Calculated properties

| Crystal | Space group | Method | Shortest Sb nearest-neighbour distance [Å] | Maximum first-shell Sb–neighbour separation r_max [Å] |
|---|---|---|---|---|
| BiSb3SeTe5 | #8 | PBE+D3(BJ) | 2.819 | 3.208 |
| NiSbTe4 | P2/m | PBE+D3(BJ) | 3.011 | 3.014 |
| In5AlSb6 | Cm | PBE | 2.718 | 2.906 |
| In4N2PSb | Cm | r2SCAN | 2.705 | 2.818 |
| SnGeSb4Te8 | #12 | rev-vdW-DF2 | 3.016 | 3.239 |
| Al4P2AsSb | #8 | PBE | 2.601 | 2.659 |
| Ta2PSbS2 | #8 | PBE | 2.594 | 3.305 |
| Ge2Sb2S2Te3 | #8 | r2SCAN | 2.606 | 3.376 |
| GaAl4Sb5 | Cm | PBE | 2.693 | 2.700 |
| Ge2Sb2SeTe4 | #8 | PBEsol | 2.906 | 3.133 |
| BiInSb2Te6 | #8 | PBE+D3(BJ) | 2.941 | 3.232 |
| Bi2Sb4Se2Te7 | #8 | PBE+D3(BJ) | 2.802 | 3.217 |
| Al3As2Sb | Cm | r2SCAN | 2.626 | 2.659 |
| GaAl5Sb6 | #6 | PBEsol | 2.651 | 2.674 |
| SbFeO2F2 | C2/c | r2SCAN | 2.004 | 2.187 |
| TaSbO5 | #10 | PBEsol | 1.913 | 2.054 |